diamond cubic Si (Fd-3m), Bi on Si's site next to interstitial Si, net spin 0 μB at charge +1 and 1 μB at charge 0, in a metastable form at charge +1; r2SCAN + one-dimensional multiphonon theory with HSE06 coupling (remark: it has rearranged away from the named sites; other routes probably dominate; such values missed their lab check badly, and real capture can be far faster); direct nonradiative multiphonon hole capture cross section at T = 300 K, initial charge state 0: 2.2e-17 cm²
GaAs (F-43m) with F on 6.25% of the As sites (1.4×10²¹ cm⁻³), periodic array of neutral dopants, at the undoped r2SCAN lattice, site symmetry mm2, no spin-orbit coupling; HSE06 on r2SCAN geometries (remark: not checked against measurements; the host is distorted throughout the cell); L-valley energy relative to the conduction band minimum in the undoped host: 0.414 eV; doping-induced shift of the L valley relative to the conduction band edge: -0.182 eV
gas-phase oxidative addition Pt(acac)2 + N2H4 → Pt(acac)2(NH2)2, acac: acetylacetonate; transition-state theory with Eckart tunneling on ωB97M-V//ωB97X-D3(BJ) (remark: this method missed its lab check on rates; spin-contaminated; may be far slower at low pressure); common logarithm of the high-pressure limiting rate coefficient in cm³ molecule⁻¹ s⁻¹ at 100 °C: -47.6; common logarithm of the high-pressure limiting rate coefficient in cm³ molecule⁻¹ s⁻¹ at 200 °C: -40.4; common logarithm of the high-pressure limiting rate coefficient in cm³ molecule⁻¹ s⁻¹ at 300 °C: -35.7; common logarithm of the high-pressure limiting rate coefficient in cm³ molecule⁻¹ s⁻¹ at 400 °C: -32.3
reactant complex of the gas-phase protolysis Ru(MeCp)2 + HCOOH → Ru(HCOO)(MeCp) + MeCpH, singlet; MeCpH: 1-methylcyclopentadiene; PW6B95-D3(BJ)//ωB97X-D3(BJ) (remark: not checked against measurements); ΔH(298 K) relative to separated reactants: -29.8 kJ/mol
2H-AlN, N self-interstitial ($\mathrm{N_{i}}$), net spin 1 μB at charge 0 and 0 μB at charge -1; DD-r2SCAN + one-dimensional multiphonon theory with HSE06 coupling (remark: from an extrapolated curve; other routes probably dominate; such values missed their lab check badly, and real capture can be far faster); direct nonradiative multiphonon hole capture cross section at T = 300 K, initial charge state -1: 1.9e-22 cm²
Ge (Fd$\bar{3}$m), ordered alloy with Sb on 1 of 16 Ge sites, neutral Ge15Sb cell of symmetry R3m, in tension along [111], other stresses relaxed; r2SCAN meta-GGA; transverse strain ε$_⊥$ orthogonal to [1$\bar{1}$0] and the load under an applied tensile strain of 15%: -2.0 %; transverse strain ε$_⊥$ orthogonal to [1$\bar{1}$0] and the load under an applied tensile strain of 17.5%: -2.1 %; transverse strain ε$_⊥$ orthogonal to [1$\bar{1}$0] and the load under an applied tensile strain of 20%: -2.1 %; transverse strain ε$_⊥$ orthogonal to [1$\bar{1}$0] and the load under an applied tensile strain of 22.5%: -1.8 %
amorphous In-Ga oxide (In:Ga = 1:2), H atom (of a hydroxyl; nearest O at 0.979 and 2.08 Å; its O has Ga at 1.96 Å (which has 5 O), In at 2.18 Å (6 O), In at 2.60 Å (4 O)) at interstitial H (charge -1; as a hydroxyl; nearest metals Ga at 2.5 Å, In at 2.7 Å, Ga at 3.1 Å, In at 3.2 Å and Ga at 3.2 Å); LAK on r2SCAN geometries (remark: such values missed their lab check, which had only other elements; a learned potential made the glass; the structure isn't a minimum in HSE06; metals trap two of the electrons, and in HSE06 such forms are almost never as stable as charge +1; includes a lasting rearrangement of the glass); C_Q (e²qQ/h) of ²H: 0.255 MHz; asymmetry parameter of the nuclear quadrupole interaction: 0.07
monoclinic HfO$_2$(010) sandwiched between Pt(111) electrodes, O atom (bonded to 3 Hf at 1.99 to 2.16 Å; 2.7 Å from the defect's centre; 4.4 Å into the monoclinic HfO2(010) from the electrode's outer plane) at H on O's site (1.7 Å into the monoclinic HfO2(010) from the electrode's outer plane) in a stack; r2SCAN ΔSCF (remark: atoms' shifts narrowly missed their lab check; one small model of the interface); O 1s core-level shift relative to the same atom in the defect-free structure: 0.33 eV